Simulation summary

crystal & method & remark & result \\
\hline
bimolecular gas-phase insertion step SiH₂ + MoCl₄ → Mo(SiH₂Cl)Cl₃ & r²SCAN-D4//ωB97X-D3(BJ) & the same calculation in ωB97M-V missed its lab check on transition metals' reaction enthalpies & reaction enthalpy at 298 K -252.9 kJ/mol \\
gas-phase reaction P(NEtMe)3 → PH(NEtMe)2 + MeN=CHMe & PBE0-D3(BJ) & not checked against measurements & reaction enthalpy at 298 K 98.3 kJ/mol; reaction entropy at 298 K and 1 bar 190 J/(mol K) \\